First-principles data

Crystal & Case & Method & Remark & ⁶⁷Zn NQCC (C_Q) [MHz] & Quadrupole asymmetry parameter η \\
\hline
amorphous InGaZnO4 (cooled at 270 K/ps) & Zn atom (bonded to 3 O; 2.96 Å from the defect) at interstitial H (charge -1; as a hydroxyl; nearest metals Ga at 2.5 Å, In at 2.7 Å, Zn at 3.0 Å, In at 3.4 Å and In at 3.5 Å) & r2SCAN meta-GGA & such values missed their lab check; a learned potential made the glass; it may ionize in a larger cell; metals trap two of the electrons, and in HSE06 such forms are almost never as stable as charge +1 & 49.7 & 0.23 \\